[r²SCAN] HfBe2 in P6/mmm, no. 191: shear modulus = 111 GPa, elastic modulus = 259 GPa
[HSEsol] Ti2V3O10 in Pmn21 (remark: the magnetic order is undecided): magnetic moment per atom = 0.2 μB/atom